GaSi2P [#160]; r2SCAN meta-GGA; atomic volume: 20.2 Å^3/atom
Pd6BH3 [#157]; r2SCAN meta-GGA; atomic volume: 10.9 Å^3/atom